{"formula": "InNb4B2P", "sg": "P-6m2", "xc": "r²SCAN", "energy of formation [eV/atom]": -0.7}
{"formula": "Hf3Co3Ga", "sg": "Cmcm", "xc": "PBEsol", "density of states within about 0.4 eV of the Fermi level [states/eV per atom]": 0.815}
{"formula": "CeH2P2O6", "sg": "P-3m1", "case": "sheet, 2 layers", "xc": "r²SCAN+D4", "electron affinity [eV]": 5.3}
{"formula": "NbOI3", "sg": "C2", "case": "V substituting for Nb, 1 in 6", "xc": "HSE06", "remark": "doubtful: it includes the strain energy of another functional's geometry", "substitution energy [eV]": 1.2}
{"formula": "SrCa3Pd2Ni2As8", "sg": "Cm", "xc": "MACE-MPA-0 (machine-learned potential)", "shear modulus (Hill average) [GPa]": 20.59, "Young's modulus (Hill average) [GPa]": 56.15, "highest zone-centre vibration of the computed cell [cm⁻¹]": 209.3, "energy of mixing from Sr2PdNiAs4 and Ca2PdNiAs4 in the Amm2 structure [meV/atom]": 4.181, "Poisson's ratio (Hill average)": 0.363, "longitudinal speed of sound in a polycrystal [km/s]": 4.075}
{"formula": "PtTaSe5", "sg": "Cmcm", "case": "atomically thin sheet, 1L", "xc": "N12-SX", "work function [eV]": 5.5}
{"formula": "Ta3Ti5C4", "sg": "Cm", "case": "neutral C-site vacancy (V_C) (next to 1 Ta and 5 Ti), simulation box of 24 atoms", "xc": "r²SCAN+SOC", "density of states within about 0.4 eV of the Fermi level [states/eV per atom]": 0.684}
{"formula": "Cs3CoH6", "sg": "Fm-3m", "case": "neutral H vacancy, 30-atom cell", "xc": "r²SCAN", "mean outward shift of the defect site's first shell of neighbours [Å]": 0.113, "largest shift of a host atom [Å]": 0.252}
{"formula": "RhPt2B", "sg": "Pmmn", "xc": "HSE12s", "theoretical band gap [eV]": 0.0}
{"formula": "ZnCa3", "sg": "Cmcm", "case": "neutral Ca-site vacancy (V_Ca) (6-fold site), 24-atom supercell, Ca-rich conditions", "xc": "AM05", "remark": "doubtful: it includes the strain energy of another functional's geometry", "defect formation energy [eV]": 1.5}
{"formula": "Zn2PdTi", "sg": "F-43m", "xc": "HSE06", "density of states within about 0.2 eV of the Fermi level [states/eV per atom]": 0.361, "mean Fermi velocity [10⁵ m/s]": 4.072}
{"formula": "Y4N2STe2", "sg": "C2/m", "case": "(010) slab, slab thickness = 7.9 Å", "xc": "vdW-DF-cx", "electron affinity [eV]": 2.8}
{"formula": "V2GaC", "sg": "R3m", "case": "(11-20) surface, 4.3 Å film", "xc": "r²SCAN", "remark": "doubtful: it includes the strain energy of another functional's geometry", "surface energy [J/m2]": 2.5}
{"formula": "In2Sc6O", "sg": "Fm-3m", "case": "(111) slab, slab thickness = 5.1 Å", "xc": "LDA", "density of states within about 0.2 eV of the Fermi level [states/eV per atom]": 1.438}
{"formula": "Si4AsN3O2", "sg": "P1", "xc": "r²SCAN", "remark": "doubtful: the cell and its end members may not have kept one structure", "energy of mixing from Si2N2O and Si2As2O in the Cmc21 structure [meV/atom]": 192.7}
{"formula": "Ag3NaS2", "sg": "Fd-3m", "case": "neutral Ag antisite on the Na site (Ag_Na), simulation box of 24 atoms", "xc": "HSE06", "theoretical widest gap near the Fermi level [eV]": 1.278, "theoretical gap between filled and empty levels [eV]": 1.278}
{"formula": "ordered Hg0.75Zn0.25S0.5Se0.5", "sg": "Cmm2", "case": "neutral S-site vacancy (V_S), simulation box of 32 atoms", "xc": "r²SCAN", "mean outward shift of the defect site's first shell of neighbours [Å]": -0.300, "largest shift of a host atom [Å]": 0.847}
{"formula": "BiTe2", "sg": "C2/m", "xc": "r²SCAN+D3(BJ)", "hole mass (harmonic mean over directions) [m_e]": 0.154}
{"formula": "Ga2Zr", "sg": "Cmmm", "case": "(010) slab, slab thickness = 6.4 Å", "xc": "PBEsol", "density of states within about 0.2 eV of the Fermi level [states/eV per atom]": 0.361}
{"formula": "ordered AlP0.4As0.4Sb0.2", "sg": "Cm", "case": "Te-for-P substitution (Te_P) (site 1 of 2), 1 out of 10", "xc": "r²SCAN+D3(BJ)-ATM", "theoretical widest gap near the Fermi level [eV]": 1.169, "theoretical gap between filled and empty levels [eV]": 0.000}
{"formula": "PtY5Se4", "sg": "I4/mmm", "xc": "r²SCAN+D3(BJ)", "remark": "doubtful", "density of states within about 0.2 eV of the Fermi level [states/eV per atom]": 0.450}
{"formula": "W3HfN2", "sg": "P4mm", "case": "neutral W-site vacancy (V_W) (site 2 of 3), 24-atom simulation cell, with respect to the elemental phases", "xc": "r²SCAN", "defect formation energy [eV]": 2.6}
{"formula": "Cd6Sr2BaN6", "sg": "P-31m", "xc": "r²SCAN", "density [g/cm³]": 6.917, "mean distance to the nearest neighbour [Å]": 2.401, "lattice constant a [Å]": 6.653, "lattice constant c [Å]": 6.708, "mean distance from Sr to its 6 nearest neighbours [Å]": 2.772, "mean distance from Ba to its 6 nearest neighbours [Å]": 2.806}
{"formula": "ordered Ga0.2Al0.8As0.4Sb0.6", "sg": "I-4m2", "case": "(100) slab, slab thickness = 4.2 Å", "xc": "HSE06", "theoretical band gap [eV]": 1.7}
{"formula": "Nb4Zr3N7", "sg": "Cm", "case": "neutral Zr-site vacancy (V_Zr) (site 2 of 3), 42-atom simulation cell, with respect to the elemental phases", "xc": "PET-OMat-S (machine-learned potential)", "defect formation energy [eV]": 2.4}
{"formula": "CuAl5", "sg": "P4/mmm", "case": "Zn substituting for Al (site 1 of 3), 1 in 20", "xc": "PBEsol", "substitution energy [eV]": 0.0}
{"formula": "Sn6Au2Mn", "sg": "Immm", "case": "(001) slab, slab thickness = 14.3 Å", "xc": "PBEsol", "remark": "doubtful", "density of states within about 0.2 eV of the Fermi level [states/eV per atom]": 0.504}
{"formula": "NiCN2", "sg": "Cmcm", "case": "neutral C-on-N antisite, 32-atom cell", "xc": "HSE06", "remark": "doubtful", "net spin moment of the cell [μB]": 1}
{"formula": "Zr4ZnO2", "sg": "P21/m", "case": "neutral Zr-on-Zn antisite, 28-atom cell, from the pure elements", "xc": "HSE06", "remark": "doubtful: it includes the strain energy of another functional's geometry", "defect formation energy [eV]": 2.3}
{"formula": "Ti3AlCN", "sg": "P-3m1", "case": "neutral Ti-on-Al antisite, 48-atom cell, from the pure elements", "xc": "PET-OMat-S (machine-learned potential)", "defect formation energy [eV]": 0.9}
{"formula": "ordered In0.5Ga0.5As0.75Sb0.25", "sg": "Pmm2", "case": "Zn-for-Ga substitution (Zn_Ga) (next to 4 As), 1 out of 8", "xc": "LDA", "remark": "doubtful", "substitution energy [eV]": 0.4}
{"formula": "AuBa2S2Br", "sg": "R-3m", "xc": "PBEsol", "volume [Å³/atom]": 37}